Relaxed structures from a DFT study of the aqueous cleavage of the Ge-Si bond of GeH2(SiH3)-SiH3 (a cluster model of SiGe) by HF2⁻; no further explicit waters

They can include metastable forms and fragments. Learned potentials proposed many of the starting structures.

The reactants' complex (2 F, 1 Ge, 9 H and 2 Si atoms, charge -1, singlet), relaxed in B3LYP-D4 in a continuum of water:
14
pbc="F F F"
Si -1.343 -0.715 -1.459
Ge 0.927 -0.345 -0.81
Si 1.269 -0.607 1.54
F -0.477 3.177 0.491
F -1.287 1.105 1.007
H -2.041 0.551 -1.792
H -2.095 -1.435 -0.4
H -1.382 -1.571 -2.68
H 1.849 -1.329 -1.576
H 1.365 1.073 -1.242
H 0.157 -1.371 2.159
H 1.41 0.7 2.228
H 2.523 -1.375 1.788
H -0.875 2.143 0.744

The products' complex (2 F, 1 Ge, 9 H and 2 Si atoms, charge -1, singlet), relaxed in B3LYP-D4 in a continuum of water:
14
pbc="F F F"
Si 1.092 -1.347 0.931
Ge 1.452 0.073 -0.953
Si -2.348 0.979 0.19
F 2.326 1.355 0.304
F 0.599 -1.18 -2.218
H 0.415 -0.597 2.021
H 2.404 -1.818 1.456
H 0.271 -2.546 0.615
H 0.437 1.164 -1.345
H 2.758 0.005 -1.768
H -1.895 -0.42 0.004
H -2.506 1.63 -1.133
H -1.352 1.722 0.998
H -3.654 0.98 0.896

An intermediate (2 F, 1 Ge, 9 H and 2 Si atoms, charge -1, singlet), relaxed in B3LYP-D4 in a continuum of water:
14
pbc="F F F"
Si 1.209 -1.579 -0.971
Ge -0.536 -0.312 0.047
Si -0.889 1.973 -0.535
F 0.532 -0.201 3.527
F -1.873 -0.916 -1.473
H 2.411 -0.714 -1.13
H 1.597 -2.717 -0.09
H 0.861 -2.133 -2.306
H -1.509 -1.007 1.022
H 0.534 0.171 1.283
H -1.688 2.172 -1.773
H -1.583 2.683 0.577
H 0.43 2.637 -0.727
H 0.504 -0.057 2.549
